First-principles data

| Compound | Symmetry | Case | Functional | Relative volume variation [%] |
|---|---|---|---|---|
| hcp hafnium | - | at p = 1.5 GPa | PBEsol | -1.264 |
| ordered Cd0.5Zn0.5S | P-4m2 | at p = 1 GPa | PBEsol | -1.389 |